Calculated properties

r²SCAN gives Ba2PmBiO6 [C2/m] a density of 7.28 g/cm³ and an energy above competing phases of -94 meV/atom. r²SCAN predicts that ordered Na1.5Li0.5PdHg [I-42d] has a density of 7.50 g/cm³, an energy above competing phases of 36 meV/atom, a cohesive energy of 1.98 eV/atom and a states at Fermi level of 0.28 per eV per atom. r²SCAN predicts that Ba2MgTeO6 [Fm-3m] has a density of 6.44 g/cm³, an energy above competing phases of -77 meV/atom and a cohesive energy of 5.03 eV/atom. r²SCAN gives Rb2PdF4 [P4/mmm] a density of 4.02 g/cm³, an energy above competing phases of -19 meV/atom and a cohesive energy of 3.68 eV/atom. r²SCAN gives Li4ZrTiO6 [C2] a density of 3.80 g/cm³, an energy above competing phases of 22 meV/atom and a cohesive energy of 5.70 eV/atom. r2SCAN+rVV10 predicts that potassium hexabromoplatinate [R-3] has a density of 4.69 g/cm³, an energy above competing phases of -91 meV/atom and a cohesive energy of 3.02 eV/atom. As measured, K2PtBr6 (Fm-3m) has a density of 4.66 g/cm³. r²SCAN predicts that LiSrAlAs2 [Pmc21] has a density of 4.07 g/cm³, an energy above competing phases of 56 meV/atom and a cohesive energy of 3.54 eV/atom. r²SCAN predicts that Mn2Ni2GeTe [P-4m2] has a density of 7.40 g/cm³, an energy above competing phases of 112 meV/atom, a cohesive energy of 3.94 eV/atom and a states at Fermi level of 0.29 per eV per atom. r²SCAN predicts that K2Pd3S4 [Fmmm] has a density of 4.12 g/cm³, an energy above competing phases of -31 meV/atom and a cohesive energy of 3.71 eV/atom. r2SCAN+U gives Fe5Nb2O12 [P1] a density of 5.14 g/cm³. r²SCAN gives HfMnAl [Amm2] a density of 8.69 g/cm³, an energy above competing phases of 2 meV/atom, a cohesive energy of 4.78 eV/atom and a states at Fermi level of 0.61 per eV per atom. r²SCAN predicts that CsPd3PbS2 [R-3m] has a density of 6.10 g/cm³, an energy above competing phases of 108 meV/atom, a cohesive energy of 3.68 eV/atom and a states at Fermi level of 0.38 per eV per atom.